Calculated properties

Q: What does GFN1-xTB (tight binding) give for ordered Si1.5Ge0.5C (space group Cm) (+0.75% (001) biaxial strain)?
A: The cell volume per atom is 14.7 Å3/atom.